Calculated properties

LAK on r2SCAN geometries predicts that a Ga atom (bonded to 4 O and 1 H; to 5 O without the defect; 1.82 Å from the defect) at an O vacancy holding one H (charge +1; as H on metal; the missing O was bonded to 1 In, 1 Ga and 1 Zn; nearest metals Ga at 1.8 Å, Zn at 1.9 Å, In at 2.2 Å, Zn at 3.2 Å and Ga at 3.2 Å) in melt-quenched amorphous InGaZnO4 (quench rate 270 K/ps) (remark: such values missed their lab check; a learned potential made the glass) has a gallium-71 quadrupolar coupling C_Q of -17.5 MHz. r2SCAN+rVV10 gives SiMe3(NMe2) adsorbed on β-Si3N4(0001) with 6.0 OH and 6.0 NH per nm² (coverage 0.67 per nm², intact) (remark: the surface is metastable, as it has a lower form) a length of the shortest O-H···N H-bond, measured from the surface H atom to the acceptor of 1.51 Å, a largest Δr(Si–N) upon adsorption of 0.048 Å, a largest Δr(C–N) upon adsorption of 0.020 Å and a largest Δr(Si–C) upon adsorption of -0.018 Å. rev-vdW-DF2 gives F adatom on Mo(110) precovered with 7.1 F atoms per nm² (surface cell area 1.12 nm²) (remark: this method missed its lab check on clean surfaces; the layer rearranges into a higher form than its reference, and a lower one may exist) a chemisorption or physisorption energy (negative if bound) of -4.89 eV and a coverage-induced change in adsorption energy from the clean surface (positive if weaker) of 0.29 eV. rev-vdW-DF2 on r2SCAN+rVV10 geometries predicts that Cu adatom on free-standing 1T-phase PtSe2 monolayer with a single Pt monovacancy (remark: the same calculation in r2SCAN+rVV10 missed its lab check; may not be converged) has a transition-state energy relative to the isolated atom, for passage through the sheet of -1.97 eV and an energy of the penetration transition state referenced to the adatom on the pristine sheet of -0.24 eV. DFT (PBEsol) predicts that Ga/Nb-substituted SrTiO3 in the perovskite structure (1 Ti-site Ga and 1 Ti-site Nb per 4 f.u.) (lowest-energy config. found, stress = 0, SG P4, pseudocubic a ≤ b ≤ c) (remark: the same calculation in r2SCAN+rVV10 missed its lab check; functionals disagree on whether it's polar; the cell is polar, so this may be a frozen ferroelectric's response; omits the quantum motion that keeps real SrTiO3 non-polar) has a soft phonon frequency for polarization along a of 47 1/cm, a soft-mode frequency along the b axis of 47 1/cm, an ω_soft (E ∥ c) of 109 1/cm, a relative weight of the soft mode in the phonon part of the permittivity (E ∥ a) of 0.12, a soft-mode fraction of the ionic dielectric constant along b of 0.12 and a Δε_soft/ε_ion along c of 0.48. rev-vdW-DF2 on r2SCAN+rVV10 geometries predicts that the reaction Si-O + NH3 → Si-NH2 + H-O of one molecule with one Si-O bond in amorphous SiO_x network with stoichiometry x = 1.75 (represented by Si40O70) (a 1.63 Å bond chosen as representative, in a 147° Si–O–Si bridge, with 3 O and 1 Si on the attacked Si and 2 Si on the leaving O) (remark: barely checked against measurements; the glass is a bond-switching model; probably about 0.2 eV too low, to judge by coupled cluster on molecules; the attacked bond doesn't fully break) has an energy of the transition state with respect to the separated reactants (free molecule and glass) of 1.88 eV. ωB97X-D3(BJ) gives gaseous TiCl3(NC4H8) (name: trichloro(pyrrolidino)titanium) a Ti Hirshfeld charge of 0.43 e, a minimum Hirshfeld charge on a single Cl atom of -0.19 e, a most positive stockholder (Hirshfeld) charge of any Cl atom of -0.15 e and a Hirshfeld charge on the pyrrolidino ligand of 0.08 e. harmonic transition-state theory on r2SCAN+rVV10//rev-vdW-DF2 gives the reaction acac* + HCOOH* → Hacac* + HCOO* on Ir(211) (Hacac: acetylacetone (enol), acac: acetylacetonate) (remark: the same calculation in rev-vdW-DF2 missed its lab check on barriers; the saddle is mainly another motion than the bond's breaking) a log10(kf/s⁻¹) at 200 °C, per site at unit coverages of 8.1, a log10(kf/s⁻¹) at 300 °C, per site at unit coverages of 8.8, a log10(kf/s⁻¹) at 400 °C, per site at unit coverages of 9.3 and a log10 of the reverse reaction rate per site in s⁻¹ at unit coverages and 300 °C of 4.0. LAK with a full core hole on r2SCAN geometries predicts that an O atom (neighbours Zn at 1.83 Å (which has 3 O), Ga at 1.85 Å (4 O), Zn at 1.95 Å (5 O); 3.48 Å from the defect) at an O vacancy (charge +2; the missing O was bonded to 1 Ga and 2 Zn; nearest metals Zn at 2.4 Å, Zn at 2.5 Å, Ga at 3.0 Å, Zn at 3.6 Å and Zn at 3.6 Å) in amorphous In-Ga-Zn oxide (In:Ga:Zn = 1:1:2) (1 eV broadening, energy scale calibrated to ZnO's measured peak) (remark: not checked against measurements; a learned potential made the glass) has a X-ray absorption cross-section σ at O K-edge peak 1 of 4 of 0.90 Mb, a σ_abs at O K-edge peak 2 of 4 of 0.90 Mb, an O K-edge XANES intensity at the top of peak 3 of 4 (as a cross section) of 0.44 Mb and an O K-edge NEXAFS peak height (absolute cross section, 4th of 4 peaks) of 0.42 Mb. r2SCAN-D4//PBE0-D3(BJ) gives the gas-phase reaction MoHCp(CO)3 → MoHCp(CO)2 + CO (remark: the same calculation in ωB97M-V missed its lab check; a ground state's spin is unsure) an enthalpy of reaction at 298 K of 235.9 kJ mol⁻¹. DD-RSH-CAM predicts that P-site H in ZB InP has a maximum stable charge state, q_max of 2 e and a lowest stable charge state of 0.00 e. ωB97X-D3(BJ) gives gaseous Mo(acac)⁺ (quintet, cation of: (acetylacetonato)molybdenum) a molybdenum–oxygen distance (centre to ligand) of 1.962 Å and an O-Mo-O bond angle of 93 degrees. r2SCAN+rVV10 predicts that the reaction Si-O + HF → Si-F + H-O of one molecule with one Si-O bond in SiO2 with an amorphous structure (pre-reaction complex at a representative 1.62 Å Si–O bond, attacked Si coordinated by 4 O, leaving O by 2 Si at 128° to that bond) (remark: a learned potential made the glass) has an internuclear distance r between the attacked silicon and the leaving oxygen of 1.64 Å, a distance from the molecule-derived F to the attacked Si site of 3.39 Å, a distance d(F–H) between the molecule's F and the H being transferred of 0.94 Å and a distance of the transferred hydrogen atom from the leaving oxygen atom of 1.83 Å. DFT-LDA predicts that fluorite CoSi2 Σ11 (113)[1-10] STGB containing Co substituted for Si (areal solute density 2.13 atoms/nm²) (remark: the functionals differ on the solute's moment) has a μ(Co solute) of 0.00 μB. DD-PBE0 on r2SCAN+rVV10 geometries gives perovskite-phase BaZrO3 (epitaxial (110) film at -2% misfit strain, orthorhombic Imma) (remark: not checked against measurements) a calculated band gap of 5.11 eV. rev-vdW-DF2 gives *AlFI → *AlI + *F on the Al/Rh-terminated RhAl(110) facet (remark: this method puts whole depositions too far uphill; a pose with a barely broken bond is lower) a reaction energy for separately adsorbed reactants and products of 0.77 eV. transition-state theory on ωB97M(2)//PBE0-D3(BJ) gives the gas-phase reaction Hf(NMe2)3(StBu) → Hf(NMe2)3(SH) + Me2C=CH2 (remark: not checked against measurements) a decadic logarithm of k∞ in s⁻¹ at a temperature of 200 °C of -11.1, a decadic logarithm of k∞ in s⁻¹ at a temperature of 300 °C of -6.7 and a decadic logarithm of k∞ in s⁻¹ at a temperature of 400 °C of -3.5. HSE06 ΔSCF predicts that a Si atom (bonded to 4 Si at 2.34 to 2.47 Å; 1.3 Å into the Si from the interface) in a stack of Si3N4/Si(001) interface (remark: atoms' shifts narrowly missed their lab check; one small model of the interface; the frozen core made Si's shifts 12% too large in test molecules) has a Si 2p binding energy shift relative to the average inside the Si layer of -0.02 eV. RPBE//r2SCAN+rVV10 predicts that the reaction As (second layer) + Si (top layer) → As (top layer) + Si (second layer) (direct exchange between the top two layers; the two bonded atoms swap places directly, with no adatom or vacancy to help) on 2×1-reconstructed clean Si(001) surface at −3.0% biaxial in-plane strain (2.22 nm² surface cell) (remark: not checked against measurements; a bare dimer is flat rather than buckled in some state) has an activation barrier of 0.81 eV, a backward reaction barrier of 1.76 eV and a max(Ej − Ei) over all states i and later states j of the reaction path of 0.87 eV. TASK gives N vacancy close to the GaN(0001)/Al2O3 interface (1.5 Å into the GaN from interface 1 (Ga-face (0001) GaN against Al2O3), site bonded to 4 Ga) (remark: one site in one model; the defect moves or rebonds away from this site; includes a wider rearrangement of the stack; the same calculation in HSE06 missed its lab check) a +1/-1 CTL relative to the GaN VBM of 2.84 eV. transition-state theory on RPBE//r2SCAN+rVV10 predicts that the reaction N-H* + BCl3 → N-BCl2* + HCl (first ligand exchange) on AlN(10-10), with one NH2 on each top Al and one H on each top N (0.93 nm² cell) (remark: r2SCAN+rVV10 missed its lab check on barriers; a lower path may exist; the products lie above the transition state) has a log10 of the first-order rate constant in s⁻¹ for barrier crossing from the adsorbed state at 100 °C of 10.6, a log10 of the first-order rate constant in s⁻¹ for barrier crossing from the adsorbed state at 200 °C of 11.0, a log10 of the first-order rate constant in s⁻¹ for barrier crossing from the adsorbed state at 300 °C of 11.3 and a log10 of the first-order rate constant in s⁻¹ for barrier crossing from the adsorbed state at 400 °C of 11.4. harmonic transition-state theory on optB88-vdW//rev-vdW-DF2 predicts that the reaction RuCp(CO)* → Ru(CO)* + (Cp)* on Ru(0001) (remark: the same calculation in rev-vdW-DF2 missed its lab check on barriers; close to its periodic image, so may depend on the cell's size; DFT didn't follow the whole path) has a log10 of the forward rate constant in s⁻¹ at 200 °C of 4.9, a log10 of the forward rate constant in s⁻¹ at 300 °C of 6.2, a log10 of the forward rate constant in s⁻¹ at 400 °C of 7.1 and a log10 of the reverse reaction rate per site in s⁻¹ at unit coverages and 300 °C of 7.1. PBEsol + a wind-force scattering model predicts that the jump of one host Sc atom into a neighboring Sc vacancy in cubic ScAl [Pm-3m, #221] (3.37 Å hop along (1, 0, 0) in fractional coordinates) (remark: the same calculation in r2SCAN missed its lab check; may depend on the cell's size; the crystal distorts easily, so it may depend on the cell; the calculated sign isn't robust; its sign is often wrong in transition metals) has a wind effective valence times resistivity, K, with the current parallel to the atomic jump (negative sign for a wind force along the electron flow) of -24 micro-ohm cm. rev-vdW-DF2 gives a single Cu adatom on bare θ-TaN(0001), ending in Ta a nearest-neighbour distance to Ta at the saddle point for the most facile hop of 2.52 Å, a height h at the TS of the most favorable hop, above the top atom of the clean surface of 2.01 Å, a Bader charge at the transition state of the lowest-barrier hop of -0.35 e and an abs(ms) of the adatom from Hirshfeld partitioning, saddle point of the lowest-barrier hop of 0.00 μB.